Crystal & Symmetry & System & Method & Remark & Result \\
\hline
HfN & Fm$\bar{3}$m, #225 & self-supporting film (orientation (110), thickness 0.48 nm), 3-layer slab & r²SCAN & not checked against measurements; magnetic here, unlike the bulk, perhaps spuriously & excess energy over the bulk crystal (0 K) 0.876 eV/atom; excess energy per nominal surface area (0 K) 2.93 J/m² \\
OsAl & Pm$\bar{3}$m, #221 & free-standing [110] NW (diameter 0.45 nm), modeled as a periodic Al$_{3}$Os$_{2}$ cell of 5 atoms & RPBE on rescaled r²SCAN geometries & not checked against measurements; partly reconstructed from the ideal cut & excess energy over the bulk crystal (0 K, surplus atoms referred to Al metal) 1.516 eV/atom; excess energy per nominal surface area (0 K, surplus atoms referred to Al metal) 1.98 J/m² \\
Ir & Fm$\bar{3}$m, #225 & free-standing [110] NW (diameter 2.15 nm), 69-atom repeat unit & r²SCAN & not checked against measurements & excess energy over the bulk crystal (0 K) 0.484 eV/atom; excess energy per nominal surface area (0 K) 2.91 J/m² \\
Ti & P6$_{3}$/mmc, #194 & free-standing [2$\bar{1}$$\bar{1}$0] NW (diameter 0.61 nm), 5-atom repeat unit & PBEsol on rescaled r²SCAN geometries & not checked against measurements; partly reconstructed from the ideal cut & excess energy over the bulk crystal (0 K) 1.545 eV/atom; excess energy per nominal surface area (0 K) 2.24 J/m² \\
CoSi & P2$_{1}$3, #198 & free-standing [110] NW (diameter 1.35 nm), modeled as a periodic Co$_{42}$Si$_{42}$ cell of 84 atoms & RPBE on rescaled r²SCAN geometries & not checked against measurements & excess energy over the bulk crystal (0 K) 0.430 eV/atom; excess energy per nominal surface area (0 K) 2.13 J/m² \\
ScAl & Pm$\bar{3}$m, #221 & free-standing [100] NW (diameter 0.47 nm), modeled as a periodic Al$_{2}$Sc cell of 3 atoms & PBEsol on rescaled r²SCAN geometries & not checked against measurements; the relaxation wasn't fully converged & excess energy over the bulk crystal (0 K, surplus atoms referred to Al metal) 1.702 eV/atom; excess energy per nominal surface area (0 K, surplus atoms referred to Al metal) 1.68 J/m² \\
Al$_{3}$Sc & Pm$\bar{3}$m, #221 & free-standing [110] NW (diameter 2.03 nm), modeled as a periodic Al$_{82}$Sc$_{28}$ cell of 110 atoms & r²SCAN & not checked against measurements & excess energy over the bulk crystal (0 K, surplus atoms referred to Sc metal) 0.313 eV/atom; excess energy per nominal surface area (0 K, surplus atoms referred to Sc metal) 1.49 J/m² \\
IrSi & Pnma, #62 & self-supporting film (orientation (101), thickness 1.66 nm), 24 atomic layers, Ir termination top and bottom, bulk-truncated d$_{12}$(Ir–Si) = 0.21 Å & RPBE on rescaled r²SCAN geometries & not checked against measurements & excess energy over the bulk crystal (0 K) 0.215 eV/atom; excess energy per nominal surface area (0 K) 1.98 J/m² \\